{"compound": "bare Si(100) in the p(2×2) buckled-dimer reconstruction", "system": "C atom (bonded to 2 H, C and Ga; C-C 1.52 Å, C-Ga 2.04 Å) of intact adsorbed GaEt3, coverage 0.85 per nm²", "method": "r2SCAN on r2SCAN+rVV10 geometries", "remark": "at best metastable, as a reacted form is lower", "net Bader charge of the carbon atom in the ground state [e]": -0.29, "Bader charge on C in the core-hole state, including the charge of the hole [e]": -1.11, "adsorbate Bader electron gain in the core-hole state (overstates charge transfer)": 0.29}
{"compound": "In-Ga-Zn oxide (amorphous, 1:3:6 metal atomic ratio)", "system": "O atom (neighbours Ga at 1.80 Å (which has 3 O), Ga at 1.85 Å (3 O), Zn at 2.03 Å (4 O); 2.58 Å from the defect) at an O vacancy holding one H (charge -1; as H on metal; the missing O was bonded to 1 Ga and 3 Zn; nearest metals Ga at 1.8 Å, Zn at 1.9 Å, Zn at 2.2 Å, Zn at 2.6 Å and Zn at 3.3 Å)", "method": "HSE06 on r2SCAN geometries", "remark": "such values missed their lab check; a learned potential made the glass; metals trap two of the electrons, and in HSE06 such forms are almost never as stable as charge +1", "oxygen-17 quadrupolar coupling C_Q [MHz]": 4.27, "EFG asymmetry parameter η": 0.67}
{"compound": "TiSi2", "space_group": "Fddd", "system": "dissolved Au, rich limits set by the pure elements or spontaneous vacancies, ignoring other compounds", "method": "RPBE on r2SCAN geometries", "remark": "not checked against measurements", "equilibrium activation energy for diffusion by the interstitial mechanism, relative to its most stable site (Ti-rich limit) [eV]": 3.22, "equilibrium activation energy for diffusion by the interstitial mechanism, relative to its most stable site (Si-rich limit) [eV]": 2.67}
{"compound": "free pair of neutral chromium and gold atoms", "system": "lowest electronic state found, spin-unrestricted", "method": "scalar-relativistic r2SCAN", "spin-squared expectation value ⟨S²⟩ at 0.3 Å": 0.76, "spin-squared expectation value ⟨S²⟩ at 0.35 Å": 0.75, "spin-squared expectation value ⟨S²⟩ at 0.4 Å": 3.76, "spin-squared expectation value ⟨S²⟩ at 0.45 Å": 3.76, "spin-squared expectation value ⟨S²⟩ at 0.5 Å": 3.76, "spin-squared expectation value ⟨S²⟩ at 0.6 Å": 3.77}
{"compound": "Cu self-diffusion in bulk Cu", "method": "RPBE", "remark": "the same calculation in r2SCAN missed its lab check", "migration barrier of the Cu vacancy [eV]": 0.69, "migration barrier of the Cu self-interstitial [eV]": 0.12}
{"compound": "orthorhombic lead zirconium oxide", "space_group": "Pbam", "system": "Sn dopant on a Pb site, on the 4g site with 4 O neighbours at a mean 2.50 Å, with the pure elements as reservoirs", "method": "r2SCAN with HSE06 band edges", "remark": "not checked against measurements", "formation energy (E_F = E_g/2) [eV]": 0.27, "ground-state defect charge for E_F − E_V = E_g/2 [e]": 0.00}
{"compound": "fluorine interstitial (F_i) in low-density amorphous InGaZnO₄, density 5.53 g/cc", "system": "at a site where it rests at charge -1 as a fluoride ion, with F bonded to Ga at 2.04 Å, In at 2.31 Å, Fermi level at the conduction band minimum, against ½F2", "method": "HSE06 (relaxed in HSE06)", "remark": "a learned potential made the glass; not checked against measurements; one site in one model", "E_f (q = -1) [eV]": -3.06}
{"compound": "hexagonal lanthanum(III) oxide", "system": "C dopant on an O site, in its lowest form at each charge", "method": "HSE", "remark": "the supercell may bias an open shell's anisotropy; not checked against measurements", "ΔE_f (q = 0) at a hydrostatic volume change ΔV/V_0 = -1.5% [meV]": 86, "ΔE_f (q = 0) at a hydrostatic volume change ΔV/V_0 = +1.5% [meV]": -84, "ΔE_form (-2% biaxial strain, (001) plane, q = 0) [meV]": 99, "ΔE_form (+2% biaxial strain, (001) plane, q = 0) [meV]": -104, "change in defect formation energy at -1% strain under uniaxial stress along [100] for charge state 0, most favorable orientation [meV]": 2, "change in defect formation energy at +1% strain under uniaxial stress along [100] for charge state 0, most favorable orientation [meV]": -20}
{"compound": "loss of H from cyclo[CH₂CH₂CHCHCH](a) to yield CpH(a) + H(a) on Al₃Ta (Al-terminated (110) surface)", "method": "harmonic transition-state theory on RPBE//rev-vdW-DF2", "decadic logarithm of the forward rate coefficient in s⁻¹ at 200 °C": 0.1, "decadic logarithm of the forward rate coefficient in s⁻¹ at 300 °C": 2.4, "decadic logarithm of the forward rate coefficient in s⁻¹ at 400 °C": 4.0, "log10 of the reverse rate coefficient in s⁻¹ per surface site at 300 °C, for unit coverages of the reacting species": 8.8}
{"compound": "[Ni(C₂H₃O₂)₂(H₂O)₃] in water", "system": "octahedral, triplet, ligand bound by 3 carboxyl O; ligand, in any protonation state: acetate", "method": "ωB97M-V/SMD//B3LYP-D4 with 12 explicit outer waters", "total IAO charge on the outer water molecules [e]": -0.03}
{"compound": "δ-Ni₃Sb", "system": "with the a axis shorter than b", "method": "LAK", "remark": "not checked against measurements", "ballistic conductance per unit area across the (111) plane [×10¹⁵ S/m²]": 0.900, "direction-averaged specific Sharvin conductance [×10¹⁵ S/m²]": 0.876}
{"compound": "Fe adatom on a free-standing 1T-TiS₂ monolayer with a nearest-neighbour S divacancy across the layer, one vacancy in the top and one in the bottom face", "method": "rev-vdW-DF2 on r2SCAN+rVV10 geometries", "remark": "not checked against measurements; the empty opening is metastable; a trap on the path costs more to leave", "penetration barrier through the sheet from the landing site [eV]": 1.29}